{"formula": "Cd5BeS5Se", "sg": "Cm", "xc": "PBEsol", "mean electron effective mass [m_e]": 0.14}